Calculated properties

a single Mo adatom on Mo(110) with Pd in a quarter of its top layer by transition-state theory on PBEsol with r²SCAN+rVV10's prefactor (remark: not checked against measurements; the added element's arrangement is assumed; the prefactor is assumed, and may be tenfold off) => adatom-surface atom exchange rate per path at 25 °C 3.6e-05 s⁻¹, adatom-surface atom exchange rate per path at 100 °C 0.092 s⁻¹, adatom-surface atom exchange rate per path at 250 °C 720 s⁻¹, adatom-surface atom exchange rate per path at 400 °C 100000 s⁻¹
Br-atom loss on electron ionization of gaseous CoClBr (products: CoCl⁺ + Br + 2 e⁻) by PBE0-D3(BJ)//ωB97X-D3(BJ) (remark: not checked against measurements) => thermodynamic threshold energy at 0 K 12.29 eV